ZnCrO₄ (P2₁/c, no. 14) / r2SCAN / mean net atomic charge of Zn from Bader analysis: 1.47 e / mean net atomic charge of Cr from Bader analysis: 2.23 e / mean net atomic charge of O from Bader analysis: -0.93 e
Eu₂CoAl₄Ge₂ (I4/mmm, no. 139) / r2SCAN / mean net atomic charge of Eu from Bader analysis: 1.19 e / mean net atomic charge of Co from Bader analysis: -3.99 e / mean net atomic charge of Al from Bader analysis: 1.45 e / mean net atomic charge of Ge from Bader analysis: -2.09 e